Formula; Case; Functional; Remark; Mean bond length of F bound to 1 cation (at the face with the higher vacuum level) [Å]; Mean Bader charge of F bound to 1 cation (at the face with the higher vacuum level) [e]; Mean bond length of F bound to 3 cations (at the face with the higher vacuum level) [Å]; Mean Bader charge of F bound to 3 cations (at the face with the higher vacuum level) [e]; Mean bond length of O bound to 3 cations (at the face with the higher vacuum level) [Å]; Mean Bader charge of O bound to 3 cations (at the face with the higher vacuum level) [e]
T-phase (P42/nmc) Hf0.5Zr0.5O2 (100) film with 8 layers of metal ions and vacuum on both sides; 3 O replaced (2 F for each) per 37 Å² surface cell per side, layer-by-layer Hf/Zr ordering, indices of the 3.6 × 3.6 × 5.2 Å bulk cell; r2SCAN+rVV10; "not checked against measurements; it may have no barrier to the lower form; only metastable"; 1.89; -0.66; 2.29; -0.78; 2.07; -1.27